Simulation summary

FeB-type titanium monosilicide in Pnma, -0.5% biaxial strain in the (001) plane by GGA-PBEsol => volume 14 Å3/atom
AlCoRhZr in F-43m by r2SCAN meta-GGA (remark: not the ground state; without LO-TO splitting) => highest Γ-point phonon frequency 283 cm-1